[DFT-PBEsol] monoclinic Zr2In2Ag2Te5Se (Pm, no. 6): mean atomic volume = 27.4 A^3/atom
[DFT-r2SCAN] cubic InZnIrZr (F-43m, no. 216): crystallographic density Dx = 11.10 g/cm^3, ⟨dNN⟩ = 2.824 Å, a-axis lattice constant = 6.522 Å, mean distance between the zinc site and the 8 closest atoms = 2.824 Å